the reaction Mo((CH3)3CN)2Cl2* → Mo((CH3)3CN)2Cl* + Cl* on Mo(110) precovered with 9.1 NH per nm² (supercell area of 1.75 nm²) was studied in harmonic transition-state theory on optB88-vdW//rev-vdW-DF2 (remark: the same calculation in rev-vdW-DF2 missed its lab check on clean surfaces' barriers; the layer has a lower arrangement that the search missed; the barrier may be far too high, as the path may not begin at the reactant's lowest pose; no saddle was found on the path; may be too fast, as any rise to the separated fragments isn't counted), where its log10 of the reaction probability per collision from the gas (300 °C, if the layer doesn't block it) equals 0.0.
Within harmonic transition-state theory on r2SCAN+rVV10//rev-vdW-DF2, the reaction Ru(cod)(CO)3* → Ru(CO)3* + cod* on Ru(0001) precovered with 1.3 cod per nm² (1.59 nm² cell, cod: 1,5-cyclooctadiene) (remark: the same calculation in rev-vdW-DF2 missed its lab check on clean surfaces' barriers; only an estimate, as no saddle converged; may be too fast, as any rise to the separated fragments isn't counted) is found to have a log10 of the reaction probability per collision from the gas (300 °C, if the layer doesn't block it) of 0.0.
Within harmonic transition-state theory on RPBE//rev-vdW-DF2, H–I bond scission in adsorbed HI to give adatoms on chlorine-precovered Ir(111) (7.8 Cl atoms/nm²) (supercell area of 1.03 nm²) (remark: the search may have missed a lower arrangement of the layer; any barrier to entering the layer is left out) is found to have a log10 of the reaction probability per collision from the gas (300 °C, if the layer doesn't block it) of -10.2.
Within harmonic transition-state theory on rev-vdW-DF2, the reaction Si2H6* → 2 SiH3* on Rh(111) precovered with 2.5 Me-amd per nm² (1.57 nm² cell, Me-amd: N,N'-dimethylacetamidinate) (remark: this method missed its lab check on clean surfaces' barriers; the path may rise further; only an estimate, as no saddle converged; further bonds break past the saddle) is found to have a log10 of the reaction probability per collision from the gas (300 °C, if the layer doesn't block it) of -1.7.